Relaxed structures from a DFT study of Cd on Zn's site at the threading screw (c-type) dislocation in ZnO (P63mc)

They can include metastable forms and reference structures, such as a clean host or a free molecule. Learned potentials proposed many of the starting structures, and made any amorphous part.

The defect in the dipole's cell (CdO336Zn335), relaxed in r2SCAN:
672
Lattice="17.7143 -19.567 2.6031 20.9673 19.567 -2.603 0 0 10.4225" pbc="T T T"
O 27.647 12.133 -1.489
O 18.049 12.097 -1.385
O 16.456 14.853 -1.363
O 21.229 12.132 -1.258
O 24.442 12.139 -1.294
Zn 14.755 10.22 -1.056
O 19.608 14.964 -1.143
O 22.829 14.958 -1.093
Zn 16.395 7.467 -0.851
Zn 27.697 10.251 -0.915
Zn 26.085 7.447 -0.787
Zn 18.004 10.229 -0.783
Zn 16.378 12.97 -0.835
O 21.202 17.768 -0.819
Zn 19.611 7.435 -0.667
Zn 21.224 10.251 -0.673
Zn 24.462 10.255 -0.717
Zn 26.086 13.05 -0.702
Zn 17.993 4.645 -0.58
Zn 22.849 7.45 -0.646
Zn 19.6 13.058 -0.635
Zn 22.84 13.051 -0.589
Zn 21.234 4.652 -0.484
Zn 24.484 4.65 -0.55
Zn 17.951 15.848 -0.525
Zn 21.208 15.841 -0.389
Zn 19.63 1.874 -0.239
Zn 22.873 1.872 -0.234
O 35.605 1.865 -0.241
O 5.116 4.649 -0.103
O 32.294 1.885 0.045
Zn 1.855 0.902 0.107
Zn 5.1 0.891 0.103
O 8.295 4.767 0.092
Zn 14.605 -0.891 0.187
Zn 8.302 0.846 0.197
Zn 37.279 0.894 0.156
O 9.762 2.12 0.179
O 34.03 4.662 0.236
Zn 27.652 -0.871 0.252
Zn 33.945 0.872 0.292
O 9.988 7.448 0.424
Zn 16.355 -3.663 0.52
Zn 26.068 -3.679 0.537
Zn 6.716 3.662 0.508
O 11.456 -4.637 0.621
O 11.642 4.635 0.609
O 11.595 10.246 0.572
O 30.985 -4.683 0.703
O 30.817 4.677 0.693
Zn 30.895 -1.505 0.802
Zn 11.534 1.538 0.759
O 13.211 7.453 0.792
Zn 13.136 -3.585 0.861
Zn 32.481 3.6 0.944
Zn 9.82 3.916 0.933
Zn 8.274 6.572 0.863
O 29.239 7.463 0.911
O 14.81 10.259 0.924
Zn 27.609 -6.583 0.952
Zn 29.174 -3.953 0.989
O 8.277 -4.606 1.093
O 13.443 1.985 1.085
O 27.603 4.649 1.145
O 14.832 4.686 1.14
O 16.425 7.459 1.127
O 27.628 10.256 1.063
O 16.395 13.105 1.138
Zn 11.568 -6.491 1.245
O 32.79 -2.032 1.167
O 9.953 -1.71 1.204
O 29.291 1.8 1.231
Zn 11.535 6.515 1.224
O 26.017 7.46 1.188
O 18.016 10.279 1.193
Zn 30.871 -6.551 1.335
Zn 30.924 6.522 1.348
O 19.609 7.439 1.311
O 22.815 7.456 1.333
O 21.212 10.278 1.305
O 24.42 10.284 1.261
O 19.607 13.109 1.343
O 26.032 13.098 1.279
Zn 9.951 -9.314 1.381
O 5.091 -4.608 1.409
O 17.993 4.604 1.399
O 24.423 4.637 1.43
Zn 13.137 9.325 1.392
O 22.816 13.096 1.389
Zn 9.972 -3.688 1.512
O 21.21 4.62 1.496
Zn 29.302 9.328 1.536
O 17.974 15.925 1.452
Zn 8.348 -6.505 1.615
O 6.701 -1.807 1.585
O 26.015 1.846 1.587
Zn 29.312 3.769 1.568
Zn 14.739 12.122 1.563
O 21.197 15.9 1.588
O 3.481 -1.805 1.749
O 16.357 1.762 1.663
O 19.595 1.802 1.743
O 22.833 1.811 1.748
Zn 13.145 3.818 1.66
Zn 27.684 6.539 1.699
Zn 14.753 6.577 1.659
Zn 16.368 9.338 1.711
Zn 32.477 -3.845 1.755
O 35.666 -1.766 1.759
Zn 26.057 9.327 1.799
Zn 17.968 12.141 1.846
Zn 27.661 12.092 1.751
Zn 16.293 14.965 1.823
Zn 17.973 6.512 1.905
Zn 24.448 6.539 1.944
Zn 19.593 9.322 1.895
Zn 22.827 9.335 1.927
Zn 24.443 12.134 1.937
Zn 6.752 -3.739 2.008
Zn 16.336 3.715 1.995
Zn 26.078 3.767 2.042
Zn 21.213 6.525 2.006
Zn 21.199 12.134 1.972
O 17.936 -0.998 2.082
O 21.212 -0.984 2.068
O 24.473 -0.978 2.098
O 1.855 0.983 2.09
O 5.121 0.985 2.092
O 37.264 0.994 2.139
Zn 19.551 14.938 2.091
Zn 22.813 14.921 2.136
Zn 3.495 -3.731 2.179
O 14.571 -1.054 2.221
O 8.347 1.013 2.199
Zn 27.621 0.991 2.212
Zn 19.586 3.729 2.175
Zn 22.834 3.736 2.182
O 27.708 -0.977 2.275
Zn 8.254 -0.925 2.281
Zn 11.057 -0.643 2.265
Zn 30.423 0.745 2.277
Zn 14.637 0.953 2.287
O 33.903 1.026 2.32
O 19.574 -14.918 2.445
O 19.589 -3.756 2.362
O 22.847 -3.753 2.382
Zn 5.11 -0.956 2.448
Zn 33.907 -0.995 2.417
Zn 21.157 17.701 2.398
O 16.307 -14.919 2.539
O 16.333 -3.755 2.498
O 26.101 -3.76 2.526
Zn 1.864 -0.948 2.501
Zn 37.287 -0.947 2.513
Zn 17.967 0.942 2.452
Zn 21.215 0.946 2.478
Zn 24.46 0.961 2.462
O 6.744 3.754 2.498
O 17.957 -12.134 2.635
O 21.204 -12.123 2.605
O 19.588 -9.327 2.639
O 17.973 -6.53 2.608
O 21.212 -6.529 2.553
O 24.421 -12.084 2.726
O 22.821 -9.31 2.674
O 24.462 -6.536 2.654
O 30.873 -1.02 2.675
O 11.541 1.119 2.704
O 14.719 -12.11 2.822
O 16.355 -9.337 2.756
O 14.732 -6.569 2.816
O 13.084 -3.796 2.849
Zn 19.579 -1.832 2.793
Zn 22.836 -1.827 2.812
Zn 3.485 1.826 2.813
O 8.344 6.562 2.839
O 26.073 -9.337 2.866
O 27.684 -6.557 2.93
O 29.296 -3.859 2.947
Zn 16.303 -1.809 2.85
Zn 26.054 -1.825 2.927
Zn 6.708 1.823 2.92
Zn 35.635 1.795 2.925
O 9.944 3.845 2.884
O 32.434 3.802 2.934
Zn 17.958 -15.885 3.022
Zn 21.195 -15.889 3
O 13.108 -9.31 3.019
O 9.989 9.31 3.023
O 11.477 -12.098 3.125
Zn 17.985 -4.623 3.118
Zn 21.213 -4.624 3.058
Zn 24.442 -4.626 3.145
Zn 5.093 4.631 3.117
Zn 14.726 -15.906 3.195
Zn 19.589 -13.087 3.187
Zn 22.805 -13.087 3.236
Zn 19.602 -7.445 3.226
O 11.494 -6.5 3.225
Zn 29.233 -1.933 3.178
Zn 9.813 1.915 3.227
O 11.597 6.486 3.206
Zn 16.363 -13.091 3.293
Zn 17.994 -10.278 3.303
Zn 21.203 -10.265 3.266
Zn 16.399 -7.459 3.35
Zn 22.814 -7.43 3.256
O 30.929 -6.514 3.317
Zn 14.783 -4.67 3.317
O 30.858 6.541 3.329
Zn 24.4 -10.236 3.39
O 9.885 -9.301 3.36
Zn 26.014 -7.46 3.447
Zn 13.198 -1.933 3.411
Zn 8.247 4.677 3.398
Zn 34.135 4.672 3.402
O 13.205 9.279 3.372
Zn 13.146 -13.067 3.54
Zn 14.772 -10.255 3.489
Zn 27.591 -4.667 3.465
O 9.765 -3.833 3.482
Zn 32.549 1.935 3.495
O 29.13 3.949 3.53
O 29.247 9.334 3.515
O 14.833 12.081 3.537
Zn 27.639 -10.25 3.648
Zn 13.171 -7.442 3.647
O 8.248 -6.54 3.595
O 13.14 3.579 3.628
O 14.788 6.448 3.633
Zn 9.922 7.44 3.643
O 32.46 -3.58 3.72
O 27.598 6.598 3.677
O 16.416 9.27 3.687
O 27.629 12.123 3.729
Zn 11.557 -10.25 3.795
Zn 29.247 -7.444 3.759
Zn 11.546 -4.615 3.818
O 26.016 9.349 3.777
Zn 11.539 10.249 3.807
O 18.029 12.106 3.821
O 16.449 14.933 3.797
Zn 11.472 4.631 3.863
Zn 30.926 4.656 3.906
O 18.003 6.455 3.883
O 24.412 6.509 3.925
O 19.621 9.288 3.872
O 22.822 9.319 3.906
O 24.434 12.158 3.916
Zn 9.951 -7.445 4.012
Zn 30.821 -4.657 3.953
O 6.672 -3.645 3.998
O 11.347 -1.382 3.973
O 30.674 1.418 4.029
O 16.373 3.638 3.973
O 26.005 3.717 4.028
O 21.214 6.482 3.984
Zn 13.12 7.428 4.04
O 21.224 12.132 3.952
Zn 29.309 7.466 4.125
O 19.615 14.949 4.074
O 22.835 14.963 4.117
O 3.453 -3.67 4.159
O 27.509 1.018 4.153
O 19.593 3.669 4.152
O 22.806 3.677 4.162
Zn 14.754 10.22 4.158
O 8.171 -0.794 4.261
O 14.62 0.835 4.286
Zn 12.781 1.719 4.343
Zn 14.689 4.601 4.333
Zn 27.686 10.243 4.305
Zn 16.367 13.041 4.332
Zn 8.269 -4.757 4.375
Zn 9.553 -2.139 4.355
O 5.044 -0.878 4.427
O 33.854 -0.873 4.405
O 17.943 0.884 4.429
O 24.407 0.884 4.443
Zn 28.931 2.267 4.396
Zn 27.599 4.809 4.432
Zn 16.35 7.419 4.356
Zn 26.03 7.506 4.435
Zn 17.977 10.233 4.416
O 21.217 17.763 4.381
O 1.824 -0.891 4.48
O 37.239 -0.889 4.489
O 21.191 0.888 4.458
Zn 19.581 7.436 4.539
Zn 21.205 10.252 4.538
Zn 24.437 10.28 4.497
Zn 26.079 13.064 4.511
Zn 5.092 -4.647 4.634
Zn 31.957 -1.771 4.557
Zn 17.94 4.631 4.633
Zn 22.814 7.467 4.568
Zn 19.591 13.044 4.574
Zn 22.829 13.058 4.623
Zn 21.193 4.657 4.726
Zn 24.414 4.688 4.664
Zn 17.966 15.826 4.695
O 16.361 -1.877 4.839
O 19.61 -1.877 4.776
O 22.874 -1.876 4.794
Zn 16.249 1.849 4.794
O 3.507 1.872 4.795
Zn 21.213 15.839 4.815
Zn 6.664 -1.869 4.906
O 26.144 -1.891 4.903
Zn 35.534 -1.846 4.868
O 6.806 1.859 4.904
Zn 25.985 1.94 4.92
O 35.663 1.863 4.916
O 17.953 -15.812 5.002
O 21.207 -15.816 4.981
O 21.24 -4.649 5.039
Zn 3.448 -1.875 4.985
Zn 19.559 1.87 4.964
Zn 22.801 1.88 4.98
O 24.515 -4.652 5.129
O 17.98 -4.648 5.098
O 29.876 -1.964 5.134
O 5.144 4.64 5.1
O 14.701 -15.823 5.175
O 19.595 -13.038 5.166
O 22.834 -13.029 5.216
O 21.222 -10.237 5.246
O 19.607 -7.443 5.206
O 22.857 -7.432 5.236
O 10.135 1.877 5.157
O 16.345 -13.04 5.272
O 17.989 -10.258 5.281
O 16.389 -7.481 5.328
O 14.798 -4.766 5.297
Zn 17.992 -0.894 5.304
Zn 21.237 -0.903 5.298
Zn 24.503 -0.897 5.326
Zn 1.874 0.901 5.318
Zn 5.137 0.892 5.32
Zn 17.943 -17.736 5.435
O 24.459 -10.222 5.367
O 26.109 -7.442 5.424
O 27.799 -4.622 5.44
O 13.329 -2.119 5.386
Zn 14.79 -0.848 5.403
Cd 28.019 -0.75 5.353
Zn 8.482 0.885 5.402
Zn 37.309 0.888 5.362
O 8.402 4.645 5.368
O 34.127 4.775 5.384
O 13.114 -12.993 5.516
O 14.736 -10.226 5.467
Zn 34.099 0.816 5.49
O 32.657 2.118 5.472
O 13.106 -7.443 5.631
Zn 19.617 -3.679 5.595
Zn 22.861 -3.683 5.606
O 10.001 7.435 5.622
Zn 19.585 -14.942 5.676
O 29.343 -7.468 5.739
Zn 16.378 -3.664 5.711
Zn 6.735 3.659 5.738
Zn 16.356 -14.949 5.777
Zn 21.202 -12.119 5.837
O 11.501 -10.236 5.777
Zn 18.005 -6.479 5.835
Zn 21.222 -6.478 5.787
O 11.448 -4.631 5.816
Zn 26.098 -3.659 5.777
O 11.631 4.632 5.835
O 11.597 10.231 5.786
Zn 17.991 -12.139 5.868
Zn 19.605 -9.301 5.871
Zn 22.814 -9.285 5.911
Zn 24.453 -6.476 5.891
O 31.031 -4.7 5.931
O 30.79 4.644 5.907
Zn 14.786 -12.109 6.042
Zn 24.397 -12.095 5.972
Zn 16.408 -9.33 5.991
O 9.88 -7.444 5.995
Zn 11.555 -1.54 5.967
Zn 30.89 1.54 6.037
O 13.2 7.427 6.016
Zn 26.044 -9.299 6.096
Zn 14.821 -6.571 6.068
Zn 27.683 -6.477 6.137
Zn 13.272 -3.916 6.137
Zn 29.386 -3.608 6.143
Zn 9.952 3.58 6.077
Zn 8.327 6.487 6.057
O 29.232 7.481 6.109
O 14.812 10.226 6.135
Zn 13.173 -9.313 6.249
Zn 32.612 3.913 6.229
O 8.256 -4.681 6.35
O 9.646 -1.983 6.297
O 28.974 1.95 6.345
O 14.811 4.601 6.306
O 16.411 7.422 6.332
O 27.645 10.294 6.284
O 16.456 12.996 6.312
Zn 11.573 -12.11 6.372
Zn 11.558 -6.511 6.428
O 13.136 1.707 6.415
O 27.604 4.698 6.407
O 26.016 7.482 6.413
O 18.031 10.225 6.393
Zn 11.519 6.485 6.461
Zn 30.902 6.526 6.533
O 19.618 7.421 6.518
O 22.826 7.447 6.547
O 21.225 10.267 6.518
O 24.428 10.292 6.475
O 26.053 13.113 6.49
Zn 9.957 -9.317 6.59
Zn 30.872 -6.535 6.578
O 5.091 -4.595 6.614
O 32.526 -1.736 6.619
O 17.995 4.604 6.616
O 24.436 4.618 6.643
Zn 13.138 9.302 6.601
O 19.629 13.088 6.556
O 22.835 13.096 6.601
Zn 13.116 3.684 6.724
O 21.222 4.612 6.707
Zn 29.31 9.343 6.748
O 18.027 15.919 6.686
Zn 32.481 -3.715 6.845
O 16.386 1.804 6.791
Zn 14.741 6.498 6.832
Zn 14.764 12.091 6.754
O 21.239 15.897 6.794
Zn 8.338 -6.572 6.864
Zn 9.945 -3.817 6.869
O 6.73 -1.761 6.879
O 35.728 -1.814 6.863
O 19.606 1.803 6.946
O 26.086 1.762 6.898
Zn 29.278 3.806 6.927
Zn 27.684 6.59 6.946
Zn 16.37 9.301 6.912
O 3.49 -1.797 6.967
O 22.845 1.802 6.962
Zn 26.072 9.357 7.018
Zn 17.975 6.512 7.114
Zn 19.614 9.299 7.107
Zn 22.843 9.328 7.14
Zn 18.019 12.069 7.059
Zn 24.468 12.144 7.149
Zn 16.456 14.781 7.089
Zn 6.752 -3.714 7.209
Zn 16.336 3.734 7.217
Zn 26.089 3.724 7.239
Zn 21.222 6.516 7.219
Zn 24.458 6.526 7.159
Zn 21.227 12.122 7.186
O 17.975 -0.988 7.292
O 21.246 -0.985 7.282
O 24.534 -1.007 7.315
O 1.876 0.985 7.301
O 5.152 0.998 7.304
Zn 19.613 14.914 7.3
Zn 22.853 14.919 7.349
O 17.953 -17.692 7.418
Zn 3.498 -3.725 7.396
O 14.747 -1.016 7.404
O 37.294 0.986 7.351
O 8.517 1.052 7.437
Zn 19.593 3.729 7.38
Zn 22.843 3.728 7.401
Zn 8.451 -0.955 7.502
Zn 12.028 0.641 7.475
Zn 14.832 0.922 7.488
O 34.068 1.009 7.494
O 19.61 -3.752 7.576
O 22.865 -3.762 7.587
O 27.933 -1.075 7.559
Zn 34.192 -0.933 7.598
Zn 31.414 -0.604 7.596
Zn 17.978 0.953 7.649
Zn 27.777 0.954 7.603
Zn 21.247 17.691 7.622
O 19.591 -14.92 7.657
O 16.353 -3.755 7.701
Zn 37.314 -0.956 7.711
Zn 1.871 -0.946 7.712
Zn 5.12 -0.942 7.673
Zn 21.221 0.945 7.692
Zn 24.465 0.934 7.671
O 6.757 3.753 7.717
O 16.329 -14.919 7.758
O 17.973 -12.132 7.847
O 21.221 -12.131 7.816
O 17.985 -6.531 7.815
O 21.224 -6.536 7.765
O 26.122 -3.765 7.756
O 24.461 -12.13 7.948
O 19.599 -9.331 7.851
O 22.838 -9.327 7.888
O 24.471 -6.538 7.869
O 11.551 -1.123 7.912
O 14.755 -12.07 8.021
O 16.372 -9.324 7.968
O 14.753 -6.559 8.044
Zn 19.614 -1.828 8.009
Zn 22.875 -1.837 8.013
O 30.882 1.146 8
Zn 3.51 1.832 8.02
O 8.357 6.564 8.032
O 26.08 -9.347 8.072
O 27.706 -6.581 8.111
O 13.148 -3.847 8.09
O 29.38 -3.823 8.129
Zn 16.387 -1.825 8.123
Zn 26.162 -1.819 8.103
Zn 6.786 1.806 8.07
O 10.004 3.792 8.065
Zn 17.974 -15.889 8.235
Zn 21.214 -15.89 8.21
O 13.111 -9.303 8.23
Zn 35.712 1.823 8.196
O 32.489 3.851 8.181
O 9.98 9.302 8.235
Zn 18.007 -4.626 8.319
Zn 21.232 -4.629 8.269
Zn 5.106 4.619 8.339
Zn 14.737 -15.914 8.384
Zn 19.602 -13.09 8.4
O 11.483 -12.095 8.356
Zn 19.613 -7.448 8.437
O 11.494 -6.484 8.412
Zn 24.461 -4.628 8.363
Zn 13.28 -1.917 8.432
O 11.595 6.495 8.442
Zn 16.374 -13.088 8.499
Zn 22.82 -13.097 8.45
Zn 18.004 -10.279 8.517
Zn 21.213 -10.271 8.478
Zn 22.827 -7.442 8.466
Zn 32.623 1.925 8.537
Zn 8.307 4.666 8.535
O 30.844 6.512 8.514
Zn 24.421 -10.268 8.593
O 9.888 -9.277 8.572
Zn 16.42 -7.456 8.577
Zn 26.034 -7.463 8.642
O 30.933 -6.545 8.556
Zn 14.846 -4.674 8.603
Zn 27.667 -4.677 8.588
Zn 9.889 1.93 8.626
O 13.206 9.291 8.581
Zn 14.787 -10.227 8.705
Zn 29.279 -1.97 8.718
O 13.321 3.829 8.694
Zn 34.191 4.682 8.689
O 29.25 9.311 8.727
O 14.835 12.08 8.736
Zn 13.196 -12.992 8.769
Zn 13.172 -7.433 8.848
O 8.303 -6.448 8.839
O 32.666 -3.874 8.809
O 9.95 -3.579 8.838
O 14.84 6.535 8.812
Zn 27.64 -10.27 8.856
O 29.287 3.605 8.893
O 27.654 6.479 8.919
Zn 9.918 7.434 8.864
O 16.434 9.304 8.892
Zn 11.556 -10.235 9.01
Zn 29.246 -7.461 8.981
Zn 11.541 4.61 9.034
O 26.042 9.309 8.994
Zn 11.533 10.232 9.016
Zn 30.895 -4.661 9.13
Zn 11.619 -4.63 9.07
Zn 30.962 4.651 9.145
O 18.025 6.467 9.096
O 24.442 6.479 9.136
O 19.639 9.285 9.086
O 22.837 9.307 9.118
Zn 9.971 -7.426 9.245
O 6.715 -3.639 9.187
O 11.738 1.374 9.186
O 16.414 3.642 9.207
O 26.057 3.658 9.212
O 21.237 6.477 9.196
Zn 13.137 7.436 9.232
O 31.103 -1.38 9.28
O 3.492 -3.669 9.374
O 19.631 3.669 9.36
O 22.847 3.672 9.378
Zn 29.32 7.447 9.357
Zn 8.4 -4.6 9.543
O 8.47 -0.837 9.502
O 14.913 0.789 9.469
Zn 6.74 -7.419 9.56
Zn 10.311 -1.721 9.556
O 5.144 -0.886 9.65
O 34.248 -0.794 9.572
O 27.799 0.844 9.582
O 18.037 0.874 9.628
O 24.484 0.879 9.647
Zn 29.641 1.753 9.614
Zn 13.531 2.134 9.565
Zn 27.732 4.626 9.597
Zn 14.817 4.751 9.588
Zn 32.895 -2.173 9.653
O 1.893 -0.889 9.691
O 37.36 -0.879 9.69
O 21.249 0.887 9.67
Zn 5.146 -4.629 9.848
O 19.578 -1.876 9.99
O 22.84 -1.884 9.995
Zn 6.84 -1.85 10.01
O 3.482 1.876 10.002
Zn 26.152 1.87 10.03
O 16.281 -1.864 10.108
O 26.085 -1.886 10.096
O 6.731 1.876 10.059
Zn 16.419 1.865 10.112
O 17.963 -15.813 10.215
O 21.216 -15.812 10.189
O 21.214 -4.65 10.25
Zn 3.527 -1.87 10.189
Zn 35.753 -1.873 10.212
O 24.47 -4.66 10.343
O 17.946 -4.642 10.302
O 14.714 -15.813 10.374
O 19.59 -13.033 10.378
O 22.828 -13.042 10.428
O 19.585 -7.439 10.417
O 22.832 -7.44 10.445
O 12.952 -1.883 10.362
O 16.344 -13.028 10.48
O 17.97 -10.241 10.495
O 21.209 -10.24 10.457
Zn 17.95 -0.896 10.52
Zn 21.211 -0.905 10.507
Zn 24.449 -0.893 10.532
O 24.436 -10.246 10.57
O 26.052 -7.499 10.621
O 16.345 -7.437 10.552
O 27.646 -4.792 10.568
O 14.687 -4.648 10.573
Zn 17.969 -17.737 10.65
O 13.126 -12.998 10.745
O 14.729 -10.218 10.683
O 29.104 -2.15 10.683
O 13.088 -7.438 10.828
Zn 19.592 -3.68 10.804
Zn 22.831 -3.683 10.822
Zn 19.595 -14.938 10.887
Zn 16.37 -14.937 10.978
Zn 21.202 -12.121 11.048
O 11.494 -10.239 10.987
O 29.319 -7.478 10.965
Zn 21.205 -6.48 10.996
Zn 17.988 -12.125 11.078
Zn 19.596 -9.297 11.083
Zn 22.806 -9.293 11.117
Zn 17.987 -6.471 11.053
Zn 24.43 -6.487 11.094
Zn 24.401 -12.119 11.171
Zn 16.39 -9.297 11.204
O 9.888 -7.437 11.221
Zn 14.794 -12.095 11.268
Zn 26.018 -9.342 11.308
Zn 14.762 -6.49 11.264
Zn 13.163 -9.301 11.461
Zn 11.558 -12.118 11.568
O 17.932 -17.69 12.632
